Within rev-vdW-DF2, MoOBr3(ads) → MoBr3(ads) + O(ads) on hexagonal MoSi2(10-11) (Si termination) (remark: further bonds break past the saddle) is found to have a Mo-O separation at the saddle point for the dissociating bond of 2.93 Å, a magnitude of the imaginary frequency at the transition state in the rigid-slab approximation of 15 cm^-1, a net atomic Bader charges summed over the adsorbate in the transition state of -2.01 e and a ZPE difference between transition state and initial state of -0.01 eV. Within rev-vdW-DF2, the reaction MoO2(acac)2* → MoO(acac)2* + O* on Mo(321) (acac: acetylacetonate) (remark: the barrier may be far too high, as the path may not begin at the reactant's lowest pose) is found to have a Mo-O separation at the saddle point for the dissociating bond of 3.42 Å, a magnitude of the imaginary frequency at the transition state in the rigid-slab approximation of 100 cm^-1 and a net atomic Bader charges summed over the adsorbate in the transition state of -3.19 e.